Within r2SCAN, CsSrCO₃F (space group P-6m2, #187) is found to have a unit-cell parameter a of 5.364 Å, a lattice parameter c of 4.944 Å, a density ρ of 4.038 g/cm^3, a nearest-neighbor distance averaged over all atoms of 1.880 Å, a distance from carbon to the closest atom in its first coordination shell of 1.288 Å and a largest C–ligand distance in the first coordination shell of 1.288 Å. Within PBEsol, MgScY (space group I4mm, #107) is found to have a lowest zone-center optical phonon frequency (negative if imaginary) of 144.1 cm-1. Ti₄ZrN₄ (space group I4/m, #87) ((001) biaxial strain, ε = -4.5%) was studied in PBEsol (remark: without LO-TO splitting), where its maximum zone-center phonon frequency (no LO-TO splitting) equals 713 cm-1. Within HSE06, HfTi₂N₂ (space group Immm, #71) is found to have a ΔH_f of -1.62 eV per atom. In3Ga3Sb2P4 (space group Cm) (+0.8% biaxial strain in the (001) plane) was studied in CHGNet 0.3.0+D3(BJ) (machine-learned potential) (remark: without LO-TO splitting), where its maximum zone-center phonon frequency (no LO-TO splitting) equals 276 cm-1. Within PBEsol, HfZr₄WN₆ (space group P3m1, #156) is found to have a lowest zone-center optical phonon frequency (negative if imaginary) of 57.10 cm-1. Within r²SCAN+D3(BJ)-ATM, Cs2LiTlCl6 (space group Fm-3m) (+1.5% biaxial strain in the (001) plane) is found to have a static dielectric constant κ of 18.5. Within PET-OMAD-S (machine-learned potential), Na₂ZnPbSeS₃ (space group Cm, #8) is found to have a lowest zone-center optical phonon frequency (negative if imaginary) of 51.52 cm-1. Within r²SCAN+D4, BaAu₃Si (space group R3m, #160) (remark: doubtful: it includes the strain energy of another functional's geometry) is found to have a relative total energy (I4mm phase taken as zero) of -19.97 meV per atom. CsZn₄BiAs₂ (space group P4/mmm, #123) (+2% strain along [001], no Poisson relaxation) was studied in HISS, where its E_strained − E_unstrained equals 1.484 meV per atom and its uniaxial stress (tension positive) equals 0.918 GPa. Within PBEsol, IrPTe (space group P2₁3, #198) is found to have an orientationally averaged refractive index in the long-wavelength limit of 4.257 and an extraordinary minus ordinary refractive index of 0.000. Al₆BAs₇ (space group R3m, #160) was studied in PET-MAD-S 1.6 (machine-learned potential) (remark: without LO-TO splitting), where its maximum zone-center phonon frequency (no LO-TO splitting) equals 618 cm-1.